First-principles data

When tetragonal AlInTiSc [I4/mmm] is calculated with PBEsol, the wavenumber of the lowest-lying optical phonon at the Brillouin zone centre (negative if imaginary) is 110.8 cm-1.
When triclinic In3Au2CuNi3Pd3 [P-1] is calculated with r2SCAN, the E_f is -0.24 eV/atom.
When orthorhombic Mo2Ta2CN3 [Pmm2] is calculated with HSE12s, the calculated E_gap is 0.00 eV.
We ran PET-OMAD-S (machine-learned potential) on cubic VAg3Te4 [P-43m] and found that its vL (polycrystal) is 1.850 km/s, its isotropic aggregate VS is 0.861 km/s and its θD^el is 90.94 K.
When orthorhombic Cr2MgO5 [Cmcm] is calculated with r2SCAN, the density is 3.489 g cm⁻³, the average nearest-neighbor distance ⟨dNN⟩ is 1.788 Å, the lattice parameter a is 3.600 Å, the lattice parameter b is 9.927 Å, the unit-cell edge length c is 11.10 Å and the mean distance between the Cr site and its first-shell neighbors is 1.642 Å.
We ran r2SCAN on tetragonal Sn2SrS3 [I4/mmm] (using the CaSn2S3 cell parameters) (remark: doubtful: the k-mesh, or the interpolation on it, may be too coarse) and found that its strong-absorption edge at α = 10 × 10⁴ cm⁻¹ is 1.197 eV.
We ran BEEF-vdW on rhombohedral LiGeP [R3m] (remark: without LO-TO splitting) and found that its highest Γ-point phonon frequency is 528 cm-1.
We ran PBEsol on cubic InAgScY [F-43m] and found that its electron-phonon resistivity at 300 K is 71.0 μΩ cm.
We ran PET-MAD-S 1.6 (machine-learned potential) on LiRhSSe [R3m] (remark: without LO-TO splitting) and found that its highest Γ-point phonon frequency is 297 cm-1.
We ran r2SCAN on tetragonal MoSrF6 [I4/m] (+2% uniaxial deformation along [110]) and found that its unit-cell edge length c is 8.736 Å, its density is 2.908 g cm⁻³, its average nearest-neighbor distance ⟨dNN⟩ is 2.010 Å and its average transverse strain is 0.008 %.
We ran r2SCAN on orthorhombic AlIn5N6 [Pmm2] and found that its E_f is -0.30 eV/atom.
We ran rVV10 on monoclinic Mo2OF8 [C2/m] and found that its net magnetization is 0.18 Bohr magnetons per atom.
We ran PET-OMat-S (machine-learned potential) on tetragonal SnZn2Hf3 [P4/mmm] and found that its E_f is -0.18 eV/atom.
We ran OFR2 on tetragonal AgPtTi [I4mm] and found that its electronic density of states near the Fermi level (within about 0.2 eV) is 0.484 states/eV per atom and its mean Fermi speed is 3.693 10⁵ m/s.
We ran PBEsol on monoclinic Ir3CoNb2 [C2/m] and found that its electronic density of states near the Fermi level (within about 0.4 eV) is 1.293 states/eV per atom, its degree of spin polarisation around EF is -7.27 %, its largest normal-mode wavenumber at the simulation cell's Brillouin-zone center is 344.4 cm-1 and its maximum spin magnetic moment on a single atom is 0.566 Bohr magnetons.
When orthorhombic GaInB2P4 [Amm2] is calculated with mBEEF, the calculated E_gap is 0.50 eV.